Simulation summary

r²SCAN run on Ag4Cu3 in R-3m, neutral Ag on the Cu site (AgCu) (next to 12 Cu), supercell size: 28 atoms finished: mean outward displacement of first-shell atoms from the defect site = 0.059 Å, maximum host-atom displacement Δr_max = 0.124 Å
r²SCAN run on Ga3BN3P in P3m1, neutral Ga vacancy (site 1 of 3), 32-atom cell finished: mean outward displacement of first-shell atoms from the defect site = 0.185 Å, maximum host-atom displacement Δr_max = 0.187 Å
r²SCAN run on Cd2Zn4SeTe5 in P1, neutral Zn vacancy (site 1 of 4), 24-atom cell finished: mean outward displacement of first-shell atoms from the defect site = -0.104 Å, maximum host-atom displacement Δr_max = 0.184 Å
r²SCAN run on RhCo5Ni2 in Pmmn, neutral Ni vacancy (VNi), supercell size: 32 atoms finished: mean outward displacement of first-shell atoms from the defect site = -0.031 Å, maximum host-atom displacement Δr_max = 0.071 Å
r²SCAN run on MgRh3B in Pm-3m, neutral B vacancy (VB), supercell size: 35 atoms finished: mean outward displacement of first-shell atoms from the defect site = -0.128 Å, maximum host-atom displacement Δr_max = 0.171 Å
GGA-PBEsol run on Pb3CdSn2S6 in P-1, neutral Sn on the Pb site (SnPb) (site 1 of 2), supercell size: 36 atoms finished: mean outward displacement of first-shell atoms from the defect site = -0.047 Å, maximum host-atom displacement Δr_max = 0.058 Å
r²SCAN run on Bi2FeAlO6 in R-3, neutral Bi vacancy (VBi), supercell size: 40 atoms (remark: not the ground state) finished: mean outward displacement of first-shell atoms from the defect site = 0.206 Å, maximum host-atom displacement Δr_max = 0.262 Å
r²SCAN+D3(BJ) run on Hf2SnSSe5 in P3m1, neutral Se on the Sn site (SeSn), supercell size: 36 atoms finished: mean outward displacement of first-shell atoms from the defect site = -0.022 Å, maximum host-atom displacement Δr_max = 0.024 Å
r²SCAN run on Mg3Zn4S2Se5 in R3m, neutral Zn vacancy (VZn) (site 3 of 4), supercell size: 42 atoms finished: mean outward displacement of first-shell atoms from the defect site = -0.039 Å, maximum host-atom displacement Δr_max = 0.079 Å
r²SCAN run on Al5Sb3Te3 in Pmm2, neutral Al vacancy (VAl) (next to 4 Sb), supercell size: 44 atoms finished: mean outward displacement of first-shell atoms from the defect site = -0.294 Å, maximum host-atom displacement Δr_max = 0.311 Å
r²SCAN run on Zr4TiIn5 in P4/mmm, neutral Ti vacancy, 40-atom cell finished: mean outward displacement of first-shell atoms from the defect site = -0.044 Å, maximum host-atom displacement Δr_max = 0.096 Å
r²SCAN run on BaMg2LaCo in P4/mmm, neutral La-on-Mg antisite, 30-atom cell finished: mean outward displacement of first-shell atoms from the defect site = -0.149 Å, maximum host-atom displacement Δr_max = 0.170 Å